Simulation summary

With r2SCAN+rVV10, we obtain for monoclinic Ag2SiS3(001) covered by face-centered cubic Au(100) a shortest distance across of 2.67 Å and an interface dipole of 0.373 eV. Calculations on cubic InP(111)B covered by tetragonal Mn2Au(110) with r2SCAN+rVV10 yield a shortest distance across of 2.44 Å and an interface dipole of -0.703 eV. Calculations on monoclinic Sc2Si2O7(110) covered by cubic MgAu(100) with r2SCAN+rVV10 yield a shortest distance across of 2.00 Å and an interface dipole of 0.493 eV. Calculations on monoclinic As2Te3(001) covered by fcc Cu(100) with r2SCAN+rVV10 yield a shortest distance across of 2.45 Å and an interface dipole of 0.419 eV. With r2SCAN+rVV10, we obtain for post-perovskite CaPtO3(010) covered by cubic NiAl(110) a shortest distance across of 1.74 Å and an interface dipole of -1.69 eV. With r2SCAN+rVV10, we obtain for tetragonal SnO2(100) covered by body-centered cubic Ta(110) a shortest distance across of 1.96 Å and an interface dipole of -0.895 eV. Calculations on cubic Rb2O(100) covered by rock-salt NbN(100) with r2SCAN+rVV10 yield a shortest distance across of 3.13 Å and an interface dipole of 1.69 eV. With r2SCAN+rVV10, we obtain for Pbcn W2C(010) on F-43m ZnS(110) a shortest distance across of 1.97 Å.